Calculated properties

Ba₂IrLuO₆ (Fm-3m), (111) surface plane, outermost layer BaO₃, subsurface Ir / DFT (r2SCAN) / work function: 4.15 eV
Mg₅Pd₂ (P6₃/mmc), (10-11) surface plane, outermost layer Mg, subsurface Mg and 2 Pd / DFT (r2SCAN) / work function: 3.60 eV
GaSn₃Zr₅ (P6₃/mcm), (10-10) surface plane, outermost layer Sn, subsurface Zr / DFT (r2SCAN) / work function: 4.34 eV
GeHf (Fm-3m), (100) surface plane, outermost layer GeHf, subsurface GeHf / DFT (r2SCAN) / work function: 4.40 eV